Computed values

| Formula | Symmetry | System | Method | Remark | Result |
|---|---|---|---|---|---|
| NiC4N2H8O4 | C2/m | F substituting for O, 1 in 8 | r2SCAN+rVV10 | - | net spin moment of the cell 5 μB; largest spin moment on one atom 1.676 μB |
| orthorhombic Ca2CuO3 (dicalcium cuprate) | Immm | - | HSE12s | - | density of states within about 0.4 eV of the Fermi level 0.097 states/eV per atom |
| orthorhombic NbPt2 (110) | Immm | 9.1 Å film | r²SCAN | - | work function 4.8 eV |
| TiPdPb | F-43m | Al substituting for Pb, 1 in 8 | r²SCAN | - | lattice constant a 6.234 Å; mean distance from the doped site to its 4 nearest neighbours 2.565 Å; change in volume per atom -1.607 % |
| tetragonal Cu3SbSe4 | I-42m | substitutional Ta impurity at the Cu site (Ta_Cu) (site 2 of 2), 1 in 12 | r2SCAN+SOC | - | density of states within about 0.4 eV of the Fermi level 0.384 states/eV per atom |
| monoclinic TlIn4I5 | C2/m | - | r²SCAN | - | theoretical widest gap near the Fermi level 1.605 eV; theoretical gap between filled and empty levels 1.605 eV |
| monoclinic TiAl3Cu | Cm | - | PBEsol | - | density of states within about 0.4 eV of the Fermi level 0.640 states/eV per atom |
| Zr4Co3NiBi4 | P-43m | - | r²SCAN | - | density of states within about 0.4 eV of the Fermi level 0.353 states/eV per atom; shear modulus (Hill average) 65.93 GPa; Young's modulus (Hill average) 168.6 GPa; energy of mixing from ZrNiBi and ZrCoBi in the F-43m structure 1.130 meV/atom; Poisson's ratio (Hill average) 0.279; longitudinal speed of sound in a polycrystal 4.631 km/s |
| ordered In0.875Ga0.125Se0.625S0.375 | - | substitutional Ge impurity at the In site (Ge_In) (site 1 of 7) in a sheet, 1 in 14 | r2SCAN+D3(BJ)-ATM | - | substitution energy 1.9 eV |
| triclinic Hf5Ti2C7 | P-1 | substitutional Zr impurity at the Hf site (Zr_Hf) (site 3 of 3), 1 in 10 | r²SCAN | - | lattice constant a 3.229 Å; lattice constant b 7.227 Å; lattice constant c 7.900 Å; mean distance from the doped site to its 6 nearest neighbours 2.324 Å; change in volume per atom 0.337 % |
| LuVO4 | - | (001) film, about 8 Å thick (on the ordered crystal's own axes) | HLE16 | - | ionization energy 8.9 eV |
| SiSe2 | P-4m2 | sheet, 1 layer | r2SCAN+D3(BJ) | - | ionization energy 5.1 eV |
| tetragonal CeZn2Al2 | I4/mmm | - | r²SCAN | - | net moment 0.2 μB/atom |
| orthorhombic Na2CdBr4 | Cmmm | substitutional Pb impurity at the Na site (Pb_Na), 1 in 8 | PET-MAD-S 1.6 (machine-learned potential) | - | substitution energy 2.3 eV |
| Zr2Ta3Si4 | P21/c | neutral Si vacancy (next to 1 Si, 5 Ta and 3 Zr), 36-atom cell, from the pure elements | SevenNet-l3i5 (machine-learned potential) | - | defect formation energy 2.6 eV |
| hexagonal Nb3AsSe3 | P63/m | substitutional Sb impurity at the As site (Sb_As), 1 in 4 | GFN1-xTB (tight binding) | - | density of states within about 0.4 eV of the Fermi level 1.326 states/eV per atom |
| PtS2 | R-3m | sheet, 2 layers | HSEsol | - | theoretical smallest direct gap 2.352 eV; hole mass (harmonic mean over directions) 0.956 m_e |
| Bi2STeI2 | - | sheet | MS-B86bl | doubtful | electron affinity 4.5 eV |
| cubic Mo3Ru | Pm-3n | substitutional Ag impurity at the Ru site (Ag_Ru), 1 in 8 | LDA | doubtful: it includes the strain energy of another functional's geometry | substitution energy 1.4 eV |
| Pd6SnBi2 | Cm | Sb substituting for Sn, 1 in 4 | HSE03 | - | density of states within about 0.4 eV of the Fermi level 0.300 states/eV per atom |
| tetragonal CaAl4 (100) | I4/mmm | 6.4 Å film | PBEsol+D4 | - | surface energy 1.1 J/m2 |
| tetragonal U2SbN2 | I4/mmm | - | HSEsol | - | net moment 0.6 μB/atom |
| monoclinic Al6NP3As2 | Pm | - | LDA | doubtful: the gap is so narrow that the bands may be crossed or inverted | theoretical band gap 0.1 eV |
| orthorhombic ScNi2Pt2Au | Imm2 | - | MACE-MPA-0 (machine-learned potential) | - | volume 15 Å³/atom |
| cubic Cs2HgF6 | Fm-3m | neutral Cs interstitial (Cs_i), 36-atom cell, from the pure elements | PBEsol | - | defect formation energy -4.6 eV |
| orthorhombic Li6TaBiO8 | Fmm2 | - | HSE06 | - | density 5.967 g/cm³; mean distance to the nearest neighbour 1.982 Å; lattice constant a 12.02 Å; lattice constant b 12.14 Å; lattice constant c 8.536 Å; mean distance from Bi to its 6 nearest neighbours 2.096 Å |
| fcc iron | Fm-3m | substitutional Pt (Pt_Fe), 1 in 27 | rMGGAC | - | density of states within about 0.4 eV of the Fermi level 0.798 states/eV per atom; spin polarisation near the Fermi level -72.80 %; net spin moment of the cell 76.46 μB; largest spin moment on one atom 3.004 μB |
| triclinic CuAgAl2S2Te2 | P1 | - | GAM | - | mean electron mass 0.17 m_e |
| hexagonal GeI2 (germanium diiodide) | P63mc | substitutional Ga impurity at the Ge site (Ga_Ge), 1 in 8 | LDA | doubtful: it includes the strain energy of another functional's geometry | substitution energy 0.1 eV |
| orthorhombic V12CuGe3 | Pmmm | neutral missing vanadium atom (Va_V) (site 3 of 5), 32-atom cell | GAM | - | density of states within about 0.4 eV of the Fermi level 1.252 states/eV per atom |
| ScCu4P2 | R-3m | (11-20) surface, 5.9 Å film | MACE-MPA-0 (machine-learned potential) | - | surface energy 1.0 J/m2 |
| Ni3AuInBi | P3m1 | (11-20) surface, 6.6 Å film | AM05 | doubtful: it includes the strain energy of another functional's geometry | surface energy 1.1 J/m2 |